First-principles data

Calculations on Ag3PS4 [I-42m] with r²SCAN yield a formation energy from the elements of -0.27 eV/atom.

Calculations on Ba3SrCa4Sb4 [Amm2] with GGA-PBEsol yield a formation energy from the elements of -0.97 eV/atom.

Calculations on Hf3N4 (trihafnium tetranitride) [C2/m] with r²SCAN yield a minimum distance from N to its nearest neighbors of 2.104 angstrom and a distance from N to its farthest first-shell neighbor of 2.326 angstrom.

With LC-ωPBE, we obtain for MgPb3S4 [C2/m] a cell volume per atom of 24.1 A^3/atom.

With WC, we obtain for ordered AlP0.5Sb0.5 [Pmn21] (remark: doubtful: it includes the strain energy of another functional's geometry) a formation energy from the elements of -0.30 eV/atom.

Calculations on Ta5Pt [C2/m] (+1.5% equibiaxial strain in (100)) with GGA-PBEsol (remark: without LO-TO splitting) yield a highest-frequency Γ mode without LO–TO splitting of 183 cm⁻¹.

Calculations on SrMg5Bi4 [P-3m1] with r2SCAN+rVV10 yield a theoretical lowest direct band-gap energy E_dir of 0.633 eV.

With TM, we obtain for BaCaZnTe3 [Cmcm] (remark: doubtful: it includes the strain energy of another functional's geometry) a formation energy from the elements of -1.31 eV/atom.

Calculations on LiSe3S5 [P1] with r2SCAN+D3(BJ) yield a theoretical bandgap of 0.00 eV.

With r2SCAN-L, we obtain for NaAlSe2 [C2/c] (-1.6% biaxial strain in the (001) plane) a half-trace of the in-plane stress tensor (compression negative) of -0.735 GPa.

With r2SCAN+D3(BJ), we obtain for BaPtSi3 [I4mm] a cell volume per atom of 19.4 A^3/atom.

Calculations on ZnN [F-43m] with BEEF-vdW yield an electronic density of states near the Fermi level (within about 0.4 eV) of 0.791 states/eV per atom.

With B1WC, we obtain for HgInI [F-43m] a theoretical lowest direct band-gap energy E_dir of 2.555 eV.

With HSE, we obtain for perovskite Ti3AlC (+2.25% [110] uniaxial strain) an electronic density of states near the Fermi level (within about 0.2 eV) of 0.449 states/eV per atom, an E_strain of 5.727 meV per atom and a tension-positive uniaxial stress of 5.663 GPa.

With DSH, we obtain for BaSr2Te3 [P-3m1] a theoretical lowest direct band-gap energy E_dir of 3.554 eV.

Calculations on ZrSn2S3Se3 [P3m1] with TASK yield a theoretical lowest direct band-gap energy E_dir of 1.601 eV.

With HSE12, we obtain for hexagonal InGaO3 [P63/mmc] (+0.75% shear strain between [0001] and [11-20]) a theoretical bandgap of 3.80 eV. When unstrained InGaO3 (β-Ga2O3 type, C2/m) is measured, the band gap is 3.3 eV (approximate).

With PET-OMat-S (machine-learned potential), we obtain for B2PSb [R3m] (+4.5% equibiaxial strain in (0001)) a cell volume per atom of 16.2 A^3/atom.

With r2SCAN+SOC, we obtain for ordered PbSi0.5Ge1.5 [Cm] (P = 6 GPa) a cell volume per atom of 25.2 A^3/atom.

With LAK, we obtain for NaBSiS4 [I-4] a theoretical bandgap of 4.19 eV.

Calculations on BaSiP2O8 [C2/m] with GGA-PBEsol yield an elastic Debye temperature θD of 546.7 K.

With r²SCAN, we obtain for In4Ga3P3As4 [R3m] (remark: without LO-TO splitting) a highest-frequency Γ mode without LO–TO splitting of 362 cm⁻¹.

Calculations on wurtzite-derived Mg2PN3 (+2% equibiaxial strain in (100)) with PET-OMat-S (machine-learned potential) yield a lattice thermal conductivity at 300 K, averaged over x, y and z of 20.99 W/m·K and an average κL at 300 K (isotopically pure) of 21.50 W/m·K.

With DFT-LDA, we obtain for LaBiGa2O6 [R3] a theoretical lowest direct band-gap energy E_dir of 3.116 eV.